Computed values

r2SCAN meta-GGA gives Mg₃MnNi₂ (Fd-3m, No. 227) (remark: the magnetic order is undecided) a magnetic moment of 0.65 μ_B/atom.

r2SCAN meta-GGA predicts that La₂Ni₄GaSi₃ (P4mm, No. 99) has a magnetic moment of 0.00 μ_B/atom.

r2SCAN meta-GGA predicts that Gd3Fe2Ni7 (R-3m) has a magnetic moment of 1.24 μ_B/atom.

r2SCAN meta-GGA gives PdRhO2 (R-3m) a magnetic moment of 0.00 μ_B/atom.

r2SCAN meta-GGA gives CuRuO₄ (P2₁/c, No. 14) a magnetic moment of 0.00 μ_B/atom.

r2SCAN meta-GGA gives calcite-type GaBO₃ (R-3c, No. 167) a magnetic moment of 0.00 μ_B/atom.

HSE06+D3 predicts that orthorhombic SiS₂ has a magnetic moment of 0.00 μ_B/atom.

r2SCAN meta-GGA gives stronalsite (Na₂SrAl₄Si₄O₁₆) a magnetic moment of 0.00 μ_B/atom.